Calculated properties

Calculations on the F₂(HO)Si–OCF₃ molecular system with MP2 (Psi4) yield a Si-O bond energy of 6.150 eV. Calculations on (HO)3Si-OCH3 with ωB97M-V (Psi4, def2-TZVPD, basis: jun-cc-pV(Q+d)Z) yield a Si-O bond energy of 5.350 eV.